DFT results

Q: What does HSE06+D3(BJ) give for Ti4ZrSe10 (P-3m1) (under +0.75% shear between [1-100] and [11-20]) (remark: doubtful)?
A: The computed energy band gap is 0.20 eV.

Task: estimate the SevenNet-l3i5 (machine-learned potential) result for MgGeZn4O6 (P3).
Answer: V/N 13.2 A^3/atom

Q: What does PET-OMat-S (machine-learned potential) give for Co4V2Si3Ge (Amm2)?
A: The V/N is 12.8 A^3/atom.

Q: What does r²SCAN give for HfZrNi8As4 (Cmmm)?
A: The DOS within ~0.4 eV of EF is 0.695 states/eV per atom.

Task: estimate the MS0 result for YbZn (Pm-3m) (constrained to the YbPt lattice).
Answer: DOS within ~0.2 eV of EF 0.395 states/eV per atom and average band velocity magnitude at EF 7.888 10⁵ m/s

Task: estimate the GGA-PBEsol result for ZrTi2N (Cmmm).
Answer: bulk modulus B0 148 GPa

Task: estimate the r²SCAN result for α-WB (I4_1/amd) (ε_biax = +1% in the (110) plane).
Answer: DOS within ~0.2 eV of EF 0.288 states/eV per atom, E(ε) − E(0) 4.738 meV per atom and mean in-plane normal stress in the tension-positive convention 7.279 GPa

Task: estimate the WC result for Au4Pb (I4/mmm).
Answer: DOS within ~0.2 eV of EF 0.333 states/eV per atom

Task: estimate the GGA-PBEsol result for RuNiAl2 (P4/mmm).
Answer: E_f -0.69 eV/atom

Q: What does GGA-PBEsol give for Mn3ZnGe2 (P6/mmm)?
A: The bulk modulus B0 is 97 GPa.

Task: estimate the PET-MAD-S 1.6 (machine-learned potential) result for WCrNi (Imma) (ε_biax = +2% in the (010) plane).
Answer: V/N 12.6 A^3/atom

Q: What does rVV10 give for C12H12Cl4AuN2 (P-1) (remark: doubtful: a missing or small moment may come from starting with too little spin, or none)?
A: The DOS within ~0.4 eV of EF is 0.113 states/eV per atom.